Calculated properties

At the r2SCAN level, InNi3C [R-3m, rhombohedral] shows a mean density of states in a window of roughly ±0.4 eV centred on E_F of 0.477 states/eV per atom.

According to HSE06, a strontium substitutional on vanadium in B2 RuV [Pm-3m, cubic] (1 in 16) has a mean density of states in a window of roughly ±0.4 eV centred on E_F of 0.873 states/eV per atom.

As measured, PdMn (P4/mmm) has an ordered moment of 4.4 μB (for Mn, neutron diffraction). At the vdW-DF level, B2 PdMn [Pm-3m, cubic] (remark: not the ground state) shows a mean density of states in a window of roughly ±0.4 eV centred on E_F of 0.537 states/eV per atom, a spin polarization around the Fermi energy of -44.05 % and a highest spin magnetic moment among all atomic sites of 4.045 μ_B.

At the SOGGA level, GaAl3Hg4Co4Rh4 [P-43m, cubic] shows a mean density of states in a window of roughly ±0.4 eV centred on E_F of 0.898 states/eV per atom, a spin polarization around the Fermi energy of -19.11 % and a highest spin magnetic moment among all atomic sites of 0.254 μ_B.

At the r2SCAN+rVV10 level, Al26ScTi9 [I4/mmm, tetragonal] shows a mean density of states in a window of roughly ±0.4 eV centred on E_F of 0.472 states/eV per atom.

According to r2SCAN+D3(BJ)-ATM, a silicon substitutional on tin in SnIn2Rh2 [P4/mbm, tetragonal] (1 in 6) has a mean density of states in a window of roughly ±0.4 eV centred on E_F of 0.421 states/eV per atom.

At the HISS level, a neutral Au vacancy (4-fold site) in AuTeSe [P2/c] (24-atom cell) shows a mean density of states in a window of roughly ±0.4 eV centred on E_F of 0.288 states/eV per atom.

According to SG4, a molybdenum substitutional on tungsten in Al5W [C2/c, monoclinic] (1 in 6) has a mean density of states in a window of roughly ±0.4 eV centred on E_F of 0.267 states/eV per atom.

According to r2SCAN, a silver substitutional on lithium in Sn4IrLi [Fmmm, orthorhombic] (1 in 4) has a mean density of states in a window of roughly ±0.4 eV centred on E_F of 0.220 states/eV per atom.

According to HSE06, Ga substituting for Si in Y6Si2SbTe3 [P-1] (1 in 6) has a mean density of states in a window of roughly ±0.4 eV centred on E_F of 0.181 states/eV per atom.

At the r2SCAN level, Zr2CuTe4 [Fd-3m] shows a mean density of states in a window of roughly ±0.4 eV centred on E_F of 0.466 states/eV per atom.

At the PBEsol level, Ag4Ca3Sr [Pmm2, orthorhombic] shows a mean density of states in a window of roughly ±0.4 eV centred on E_F of 0.553 states/eV per atom.